{"compound": "CrHf3N4Ti", "space_group": "Cm", "method": "r2SCAN", "average distance from Ti to its 5 nearest neighbors [Å]": 2.180, "average distance from Hf to its 5 nearest neighbors [Å]": 2.207}
{"compound": "ZrTi3MoC4", "space_group": "Cm", "method": "r2SCAN", "average distance from Ti to its 5 nearest neighbors [Å]": 2.187, "average distance from Zr to its 5 nearest neighbors [Å]": 2.245}